First-principles data

## polar o-phase (Pca21) Hf₀.₅Zr₀.₅O₂ (010) film with 6 layers of metal ions and vacuum on both sides, polarization along c, alternating Hf/Zr cation planes, 27 Å² surface cell with 1 O added per face in a peroxo configuration
HSE06 on r2SCAN+rVV10 geometries results
remark: not checked against measurements; the bare film is only metastable
chemisorption energy per O from O₂ as a peroxo species on the bare film (negative when favoured): 0.240 eV
ionisation energy change ΔIE from the bare film (bulk band-edge reference, two-face average): 0.01 eV

## polar o-phase (Pca21) HfO₂ (001) film with 3 layers of metal ions and vacuum on both sides, P along c, adsorption of 1 OH⁻ on the P+ surface and 1 H⁺ on the P− surface per 26 Å²
r2SCAN on r2SCAN+rVV10 geometries results
remark: not checked against measurements; the bare film is only metastable
reaction energy relative to the bare film per pair of charges added to the surfaces, with uptake of H₂O (negative if favorable): -3.549 eV

## freestanding ZrO₂ membrane with (100) faces and 6 cation layers, derived from the centrosymmetric Pbcn polymorph, each surface loses 1 O per 29 Å² cell and gains 2 F per O lost, hkl referred to a 5.0 × 5.6 × 5.2 Å cell
HSE06 on r2SCAN+rVV10 geometries results
remark: not checked against measurements; the Pbcn crystal isn't quite a minimum; the bare film is only metastable
reaction energy relative to the bare film per O replaced by 2 F, consuming HF and releasing H₂O (negative if favorable): -2.877 eV
ionisation energy change ΔIE from the bare film (bulk band-edge reference, two-face average): 1.21 eV